{"formula": "SrMg2Sn2", "sg": "I4/mmm, tetragonal", "case": "+2.4% uniaxial deformation along [110]", "xc": "MACE-MPA-0 (machine-learned potential)", "volume [Å³ per atom]": 28.5}
{"formula": "MgZn2O3", "sg": "I-4m2, tetragonal", "case": "+2% (001) biaxial strain", "xc": "MS1", "volume [Å³ per atom]": 12.1}